Simulation summary

crystal  space group  method  result
MoY3O6  R-3  r²SCAN+U  Vzz(Y) -7.05 ×10²¹ V/m²; asymmetry parameter of the electric field gradient at Y 0.47
Pd9TiY2  P4/mmm  r2SCAN  Vzz(Y) 0.43 ×10²¹ V/m²; asymmetry parameter of the electric field gradient at Y 0.00; Vzz(Ti) -0.67 ×10²¹ V/m²; asymmetry parameter of the electric field gradient at Ti 0.00; absolute value of the nuclear quadrupole coupling constant of titanium 3.98 MHz; max. NQR freq. (Ti) 0.852 MHz
RhTa6Sb  Pm-3  r2SCAN  Vzz(Ta) 15.9 ×10²¹ V/m²; asymmetry parameter of the electric field gradient at Ta 0.95; absolute value of the nuclear quadrupole coupling constant of tantalum 1215 MHz; max. NQR freq. (Ta) 235 MHz; Vzz(Rh) 0.00 ×10²¹ V/m²; Vzz(Sb) 0.00 ×10²¹ V/m²
ZnMg2SrSi  I4mm  r2SCAN  Vzz(Si) 1.06 ×10²¹ V/m²; asymmetry parameter of the electric field gradient at Si 0.00
α-NaFeO2  R-3m  r²SCAN+U  Vzz(O) -1.02 ×10²¹ V/m²; asymmetry parameter of the electric field gradient at O 0.00; absolute value of the nuclear quadrupole coupling constant of oxygen 0.630 MHz; max. NQR freq. (O) 0.189 MHz
Zn2Rh4Mg2B  I4/mmm  r2SCAN  Vzz(Zn) -1.76 ×10²¹ V/m²; asymmetry parameter of the electric field gradient at Zn 0.00; absolute value of the nuclear quadrupole coupling constant of zinc 5.19 MHz; max. NQR freq. (Zn) 1.56 MHz; Vzz(B) 1.73 ×10²¹ V/m²; asymmetry parameter of the electric field gradient at B 0.00
TaRb3Te4  I-43m  r²SCAN+rVV10  Vzz(Rb) -5.32 ×10²¹ V/m²; asymmetry parameter of the electric field gradient at Rb 0.00; absolute value of the nuclear quadrupole coupling constant of rubidium 17.2 MHz; max. NQR freq. (Rb) 8.58 MHz; Vzz(Ta) 0.00 ×10²¹ V/m²; Vzz(Te) 3.67 ×10²¹ V/m²
Au7Mn  I4/mmm  r2SCAN  Vzz(Mn) -0.21 ×10²¹ V/m²; asymmetry parameter of the electric field gradient at Mn 0.00; absolute value of the nuclear quadrupole coupling constant of manganese 1.70 MHz; max. NQR freq. (Mn) 0.511 MHz